Calculated properties

[DFT-PBEsol] wurtzite ZnO, Mn(Zn), charge-neutral, N↑ − N↓ = 5: d_Mn–O (4 nearest O) = 2.01 Å, Mn–O bond-stretching stiffness for each of the 4 O atoms closest to Mn = 5.9 eV/Å²
[DFT-HSE06] m-HfO2, Mn(Hf), defect charge -2, spin magnetic moment 5 μB: separation between manganese and its 4th closest neighboring oxygen atom = 2.23 Å, Mn–O stretching force constant for the 4th nearest O atom = 1.1 eV/Å², separation between manganese and its 5th closest neighboring oxygen atom = 2.32 Å, Mn–O stretching force constant for the 5th nearest O atom = -0.3 eV/Å², separation between manganese and its 6th closest neighboring oxygen atom = 2.32 Å, Mn–O stretching force constant for the 6th nearest O atom = -0.1 eV/Å²